First-principles data

At the PBEsol+DMFT level, InZnFe12Ge2 (I4/mmm) shows a largest local d moment surviving at long times in the paramagnet of 2.008 μ_B and a largest equal-time local magnetic moment of any d shell of 2.428 μ_B. At the PBEsol level, MoTiC (I4_1md) shows a mean atomic volume of 13 Å³ per atom.